antiperovskite Cr3GaN (Pm-3m): calculated and measured properties

### Lattice constant a
| source | value | notes |
|---|---|---|
| DFT (PBEsol) | 3.777 Å | calculated |
| DFT (PBE) | 3.822 Å | calculated |
| DFT (r2SCAN) | 3.794 Å | calculated |
| measured | 3.879 Å | cubic antiperovskite |
| measured | 3.876 Å | perovskite |